Simulation summary

formula, system, functional, "ΔE_relax (cation, neutral geometry → rearranged cation geometry) [eV]", energy change of the anion on relaxation from the neutral geometry [eV]
gaseous CuH(acac), name: (acetylacetonato)hydridocopper, ωB97M-V//ωB97X-D3(BJ), -2.62, -0.42